DFT results

We ran DFT-PBEsol on Ba1 Ga6 Mg2 [Immm] and found that its volume is 21.5 Å³ per atom.